Computed values

Within DFT (r2SCAN), tetragonal Sc-Pd-Au compound Sc2PdAu (P4/mmm, tetragonal) is found to have a density of states within about 0.4 eV of the Fermi energy of 0.689 states/eV per atom.
A neutral Ge vacancy defect (VGe) in rhombohedral Cu5Ge (copper germanide) (R32, rhombohedral) (Cu-rich environment, 24 atoms per supercell) was studied in SG4 (remark: doubtful: it includes the strain energy of another functional's geometry), where its ΔE_f equals 1.60 eV.
A neutral Ga vacancy defect (VGa) (9-fold site) in monoclinic Sr-Ga-Al compound Sr3Ga3Al2 (P21/m, monoclinic) (32-atom host supercell, chemical potentials taken from the elemental phases) was studied in DFT (PBEsol), where its ΔE_f equals 1.36 eV.
HfFeP (Pnma) was studied in hybrid DFT (HSE06), where its computed bandgap equals 0.00 eV.
Within hybrid DFT (HSE06), the (11-20) facet of hexagonal Y-Au-In compound YAu2In (P63/mmc, hexagonal) (film thickness 9.4 Å) (remark: doubtful: it includes the strain energy of another functional's geometry) is found to have a surface energy of 1.10 J m-2.
Within SevenNet-0 (machine-learned potential), a neutral Cu-on-Mo antisite defect (CuMo) (8-fold site) in tetragonal Nb-Mo-Cu compound Nb5Mo4Cu (P4/mmm, tetragonal) (40-atom host supercell, chemical potentials taken from the elemental phases) is found to have a ΔE_f of 1.16 eV.
A neutral As vacancy defect (VAs) in monoclinic KAsS3 (P21, monoclinic) (30-atom host supercell, chemical potentials taken from the elemental phases) was studied in DFT (r2SCAN), where its ΔE_f equals 1.83 eV.
Nb at the Sc position (NbSc) in tetragonal Mn2Sc2CSi2 (I4/mmm, tetragonal) (site fraction 1/10) was studied in r2SCAN+rVV10, where its density of states within about 0.4 eV of the Fermi energy equals 0.621 states/eV per atom, its spin polarization near the Fermi level equals 2.33 %, its total spin moment per cell equals 12.06 μB and its maximum site-projected spin moment equals 2.222 μB.